DFT results

| Crystal | System | Functional | Remark | Result |
|---|---|---|---|---|
| gas-phase dissociation PMe2(NCO)⁺ → PMe2 + NCO⁺ | - | ωB97M-V//ωB97X-D3(BJ) | not checked against measurements | dissociation energy (T = 0 K) 7.37 eV |
| free-standing HfO2 slab (parent phase: tetragonal P42/nmc, orientation: (101), cation layers: 6) | indexed on a 3.6 × 3.6 × 5.2 Å cell, bare, doped with 1 Al for Hf and 1 interstitial H per 45 Å² cell, dopants in the second cation layer | r2SCAN on r2SCAN+rVV10 geometries | the same calculation in r2SCAN+rVV10 missed its lab check; the doped film is only metastable; the doped film is only metastable with the dopants in the middle | dopant site energy relative to the mid-film position (negative = more stable) -0.452 eV per Al |
| gaseous MoCp(allyl)(CO) | name: (allyl)(carbonyl)(cyclopentadienyl)molybdenum | ωB97M-V//ωB97X-D3(BJ) | not checked against measurements; a ground state's spin is unsure | vertical IE 6.86 eV; adiabatic ionization potential 6.22 eV; vertical first electron affinity 0.86 eV; adiabatic electron affinity (EA_a) 1.24 eV |
| the reaction TiNF2* → TiNF* + F* on N/Ti-terminated TiN(100) | - | optB88-vdW//rev-vdW-DF2 | this method puts whole depositions too far uphill | reaction energy at infinite separation of the adsorbed species 1.15 eV |